DFT results

B3 ZnO, Zn-site Co, substitution level 1/16 by DD-r²SCANH (remark: doubtful) => calculated width of the largest electronic gap close to E_F 1.804 eV; vs experimental value: undoped ZnO (zinc blende, F-43m): band gap = 3.27 eV
MgSc4Al5 in P4/mmm, No. 123 by PET-OMat-S (machine-learned potential) => lowest optical-branch frequency at the BZ center (negative for an imaginary mode) 79.16 cm^-1
Cs2PtSSe in Imm2, No. 44, neutral Pt-site vacancy, 35 atoms per supercell, pure elements as reference by r²SCAN+D3(BJ) (remark: doubtful: it includes the strain energy of another functional's geometry) => energy of formation 2.56 eV
In7P2As4Sb in Cm, No. 8, In-site Pb (site 7 of 7), substitution level 1/21 by DFT-r2SCAN (remark: doubtful) => energy of substitution 1.31 eV